DFT results

At the r²SCAN level, the (11-20) surface of GeSi4C in P3m1 (3.6 Å film) (remark: doubtful: it includes the strain energy of another functional's geometry) shows a surface formation energy of 0.68 J m⁻².
At the EAM (force field) level, a (0 0 1) slab of Pt in Fm-3m, no. 225 (7.8 Å film) shows a surface formation energy of 1.65 J m⁻². Measurements on Pt (Fm-3m) find a mean surface energy of 2.28 J/m² (at the melting point).
At the SevenNet-0 (machine-learned potential) level, a (11-20) slab of ordered Mg0.5Zn0.5O in R3m, no. 160 (4.8 Å film) shows a surface formation energy of 1.15 J m⁻².
According to PBEsol, the (110) surface of beta-brass (CuZn) in Pm-3m (8.2 Å film) has a surface formation energy of 1.36 J m⁻².
According to LDA, the (001) surface of FeSiO3 in C2/c (5.0 Å film) (remark: doubtful: it includes the strain energy of another functional's geometry) has a surface formation energy of 1.32 J m⁻².
At the rSCAN level, a (1 1 0) slab of B2 TiZn in Pm-3m, no. 221 (6.6 Å film) (remark: doubtful: it includes the strain energy of another functional's geometry) shows a surface formation energy of 2.02 J m⁻².
At the PET-OMat-S (machine-learned potential) level, the (010) surface of TiPtSi in Pnma (7.6 Å film) shows a surface formation energy of 2.11 J m⁻².
According to MACE-MPA-0 (machine-learned potential), a (0 1 0) slab of Mn1 Mo1 in Cmmm, no. 65 (6.4 Å film) has a surface formation energy of 2.55 J m⁻².
At the r²SCAN level, the (100) surface of CdHg4S5 in Imm2 (6.2 Å film) shows a surface formation energy of 0.32 J m⁻².
At the PBEsol level, a (11-20) slab of wurtzite MgTe (9.1 Å film) shows a surface formation energy of 0.33 J m⁻².
According to PBEsol, a (1 1 0) slab of Al2 Cu1 Ir1 in P4/mmm, no. 123 (4.2 Å film) has a surface formation energy of 1.72 J m⁻².
At the WC level, a (1 0 0) slab of ordered In0.5Ga0.5S in Pmn2_1, no. 31 (3.8 Å film) (remark: doubtful: it includes the strain energy of another functional's geometry) shows a surface formation energy of 0.25 J m⁻².